Computed values

r2SCAN meta-GGA predicts that a Hf4P2N3(0001) slab (space group R-3m) has a surface energy of 0.44 J/m².
band alignment (HSE06, as a correction to r2SCAN+rVV10) gives a SiC(10-10) slab (space group P63mc) (against: water) a margin for making hydrogen at pH 7 by HSE06 of 1.13 eV, a margin for making oxygen at pH 7 by HSE06 of 0.93 eV and a limiting margin for splitting neutral water by HSE06 at the most stable face of 0.93 eV.
r2SCAN meta-GGA gives V5W15Mo2SnBi (space group I4mm) a net magnetic moment of 0.00 μB per atom.
r2SCAN meta-GGA gives CsTi15O6N12 (space group P-31m) (face: (2 -1 4)) a mean surface energy of the equilibrium shape of 0.62 J/m², a share of the equilibrium shape on its main form of face of 62 %, a flatness of the equilibrium shape of 3.78, an elongation of the equilibrium shape of 1, a sphericity of the equilibrium shape of 0.66 and a formation energy of a 5 nm particle of -2.197 eV per atom.
r2SCAN meta-GGA gives V17S32 (space group R3m) a net magnetic moment of 0.18 μB per atom.
r2SCAN meta-GGA gives a Eu2Pd3Ag14(10-10) slab (space group R-3m) a work function of 3.84 eV.
r2SCAN meta-GGA predicts that HgIn15O24 (space group P1) has a shear modulus of 61 GPa and a Young's modulus of 162 GPa.
r2SCAN meta-GGA predicts that the (118) surface of TiV2Tc2 (space group I4/mmm) has a surface energy of 3.19 J/m².
r2SCAN meta-GGA predicts that SmCuAl3 (space group P4/nmm) has a bulk modulus of 91 GPa.
r2SCAN+U gives ZnNiMnO4 (space group P4122) a shear modulus of 74 GPa and a Young's modulus of 197 GPa.
GGA-PBEsol predicts that TiV4W8Hg2 (space group C2/m) has a formation energy of -0.07 eV per atom.
r2SCAN+rVV10 gives Li2VCl6 (space group R-3) a shear modulus of 12 GPa and a Young's modulus of 30 GPa.